DFT results

- Ca-Au-Ni compound CaAu3Ni2 in No. 191: r2SCAN E_f -0.25 eV per atom
- Hf-Hg-Al compound Hf5Hg4Al in No. 123: r2SCAN E_f -0.15 eV per atom
- CdAl2GeO6 in P-3m1: SOGGA (remark: doubtful: it includes the strain energy of another functional's geometry) E_f -2.02 eV per atom
- C6H12N2O4 in No. 2: PBEsol+D3 (remark: doubtful: it includes the strain energy of another functional's geometry) E_f -0.59 eV per atom
- Ni-Cu compound Ni3Cu4 in No. 160: PBEsol E_f 0.01 eV per atom
- ScAsSeTe2 in No. 166: mBEEF (remark: doubtful: it includes the strain energy of another functional's geometry) E_f -0.72 eV per atom
- Sn3Ge5S8 in No. 8, ordered Cm structure with 12% unlike-atom pairs: SOGGA (remark: doubtful: it includes the strain energy of another functional's geometry) E_f -0.34 eV per atom
- AgMnS2 in R3m: OFR2 (remark: doubtful: it includes the strain energy of another functional's geometry) E_f -0.48 eV per atom